Compound & Case & Method & Remark & Result \\
\hline
Si & Sn$_\text{Si}$–V$_\text{Si}$ complex, net spin moment: 1 μB for charge +1, 2 μB for charge 0 & HISS & it has rearranged away from the named sites; the spin is unsure; the carrier changes its orbital on the way; such barriers missed their lab check, and real ones can be far lower & Marcus hole-capture barrier, q = 0 0.09 eV \\
monoclinic HfO$_2$ & Na$_\text{Hf}$ center, net magnetization 1 μB (q = 0), 0 μB (q = -1), metastable geometry for q = 0 & DFT (r2SCAN) & from an extrapolated curve; such barriers missed their lab check, and real ones can be far lower & Marcus barrier height for electron trapping at the defect with charge 0 2.22 eV \\